Simulation summary

| formula | space group | case | functional | remark | result |
|---|---|---|---|---|---|
| NiMg15O16 | P42/mmc, #131 | - | r2SCAN0 | - | atomic volume 9.3 Å3/atom |
| MoTbSi | Pmmn, #59 | - | r2SCAN | - | atomic volume 19.5 Å3/atom |
| InNb3 | Pm-3n, #223 | (310) slab | r2SCAN | - | specific surface energy 2.03 J/m^2 |
| MoDyO4Br | P-1, #2 | - | r2SCAN+rVV10 | 4f levels left out | computed band gap 2.05 eV |